DFT results

* O at a (10-13)[1-210] STGB in hcp Ru, interstitial segregant, 1.5 atoms/nm² of boundary: LAK + Landauer transport (remark: the same calculation in r2SCAN missed its lab check on pure metals' clean boundaries; may not be converged) segregation-induced change in GB specific resistance 0.060 fΩ m², specific resistance 0.379 fΩ m², mean probability of electron backscattering at the interface 40.2 %, Landauer–Büttiker conductance per unit area 1.060 ×10¹⁵ S/m²
* O at the (221)[1-10] Σ9 STGB of bcc Mo, interstitial segregant, 1.12 atoms/nm² of boundary: LAK + Landauer transport (remark: the same calculation in r2SCAN missed its lab check on pure metals' clean boundaries; may not be converged) segregation-induced change in GB specific resistance 0.018 fΩ m², specific resistance 0.962 fΩ m², mean probability of electron backscattering at the interface 52.6 %, Landauer–Büttiker conductance per unit area 0.5462 ×10¹⁵ S/m²
* Mo at the Σ5 (210)[001] symmetric tilt grain boundary in fcc Rh, substituting for Rh, 3.1 solute atoms per nm²: r2SCAN + Landauer transport (remark: this method missed its lab check on pure metals' clean boundaries; may not be converged) segregation-induced change in GB specific resistance 0.134 fΩ m², specific resistance 0.443 fΩ m², mean probability of electron backscattering at the interface 51.1 %, Landauer–Büttiker conductance per unit area 1.152 ×10¹⁵ S/m²
* fluorine incorporated interstitially at a Σ = 5 symmetric tilt boundary ((210) boundary plane, [001] rotation axis) in NiAl with the CsCl structure, solute concentration per unit boundary area: 5.45 nm⁻²: r2SCAN + Landauer transport (remark: this method missed its lab check on pure metals' clean boundaries; the solute changed the boundary's structure; may not be converged) segregation-induced change in GB specific resistance 0.928 fΩ m², specific resistance 1.74 fΩ m², mean probability of electron backscattering at the interface 63.9 %, Landauer–Büttiker conductance per unit area 0.3665 ×10¹⁵ S/m²
* Si segregated at the fcc Ir Σ5 (210)[001] symmetric tilt GB, solute in place of Ir, solute density per area 6.05 nm⁻²: PBEsol + spin-orbit coupling + Landauer transport (remark: the same calculation in r2SCAN missed its lab check on pure metals' clean boundaries; the solute changed the boundary's structure; may not be converged) segregation-induced change in GB specific resistance 0.422 fΩ m², specific resistance 0.919 fΩ m², mean probability of electron backscattering at the interface 64.3 %, Landauer–Büttiker conductance per unit area 0.6995 ×10¹⁵ S/m²
* Ag substituting for Si at the (112)[1-10] symmetric tilt grain boundary in C11b MoSi2, 1.22 solute atoms per nm²: LAK + Landauer transport (remark: the same calculation in r2SCAN missed its lab check on pure metals' clean boundaries; may not be converged; sensitive to the cell, as the crystal has few channels) segregation-induced change in GB specific resistance 1.9 fΩ m², specific resistance 18.3 fΩ m², mean probability of electron backscattering at the interface 68.1 %, Landauer–Büttiker conductance per unit area 0.03717 ×10¹⁵ S/m²
* S-for-Ti substitution at the (113) twin boundary of C54-TiSi2, solute loading 1.4 atoms nm⁻², a the shortest axis, c the longest: r2SCAN + Landauer transport (remark: this method missed its lab check on pure metals' clean boundaries; may not be converged) segregation-induced change in GB specific resistance 0.52 fΩ m², specific resistance 2.19 fΩ m², mean probability of electron backscattering at the interface 56.9 %, Landauer–Büttiker conductance per unit area 0.2593 ×10¹⁵ S/m²
* Sn substituting for Ru at the Σ3 (112)[1-10] symmetric tilt grain boundary in CsCl-type RuAl, solute concentration per unit boundary area: 2.29 nm⁻²: r2SCAN + Landauer transport (remark: this method missed its lab check on pure metals' clean boundaries; may not be converged) segregation-induced change in GB specific resistance 0.588 fΩ m², specific resistance 1.24 fΩ m², mean probability of electron backscattering at the interface 63.0 %, Landauer–Büttiker conductance per unit area 0.5065 ×10¹⁵ S/m²
* Mg at the Σ5 (310)[001] symmetric tilt grain boundary in fcc Cu, substituting for Cu, 2.47 solute atoms per nm²: r2SCAN + Landauer transport (remark: this method missed its lab check on pure metals' clean boundaries; may not be converged) segregation-induced change in GB specific resistance -0.002 fΩ m², specific resistance 0.151 fΩ m², mean probability of electron backscattering at the interface 14.7 %, Landauer–Büttiker conductance per unit area 0.9755 ×10¹⁵ S/m²
* interstitial N at the Σ11 (113)[1-10] symmetric tilt grain boundary in L12 Al3Sc, solute concentration per unit boundary area: 0.9 nm⁻²: PBEsol + Landauer transport (remark: the same calculation in r2SCAN missed its lab check on pure metals' clean boundaries; may not be converged) segregation-induced change in GB specific resistance 0.13 fΩ m², specific resistance 1.84 fΩ m², mean probability of electron backscattering at the interface 51.5 %, Landauer–Büttiker conductance per unit area 0.2791 ×10¹⁵ S/m²
* Ni replacing Si at a (011) twin boundary in NiSi (MnP-type), solute concentration per unit boundary area: 3.01 nm⁻²: r2SCAN + Landauer transport (remark: this method missed its lab check on pure metals' clean boundaries; the solute hardly binds there; the solute's site lies off the boundary plane; the solute changed the boundary's structure; may not be converged) segregation-induced change in GB specific resistance 0.82 fΩ m², specific resistance 2.66 fΩ m², mean probability of electron backscattering at the interface 60.0 %, Landauer–Büttiker conductance per unit area 0.2253 ×10¹⁵ S/m²
* Zn substituting for Cu at the (101)[010] symmetric tilt grain boundary in θ-CuAl2, 4.34 solute atoms per nm²: PBEsol + Landauer transport (remark: the same calculation in r2SCAN missed its lab check on pure metals' clean boundaries; a lower structure of the clean boundary exists; the solute hardly binds there; the solute's site lies off the boundary plane; may not be converged) segregation-induced change in GB specific resistance 0.051 fΩ m², specific resistance 0.689 fΩ m², mean probability of electron backscattering at the interface 41.1 %, Landauer–Büttiker conductance per unit area 0.5961 ×10¹⁵ S/m²